When rhombohedral Cl<sub>6</sub>InNa<sub>2</sub>Rh [No. 146] is calculated with PBEsol, the magnetic moment is 0.20 μB per atom.
We ran HSE06 on cubic Cu<sub>3</sub>V [No. 221] and found that its magnetic moment is 0.98 μB per atom.
When tetragonal Co<sub>4</sub>Ga<sub>3</sub>In<sub>3</sub>Mn<sub>2</sub> [No. 139] is calculated with HSE06, the magnetic moment is 1.23 μB per atom.
We ran HSE06 on orthorhombic Au<sub>2</sub>MgMn<sub>2</sub>Sn [No. 44] (remark: not the ground state; doubtful: it relaxed to a cell whose proportions differ from the given one's by over 8%) and found that its magnetic moment is 1.55 μB per atom.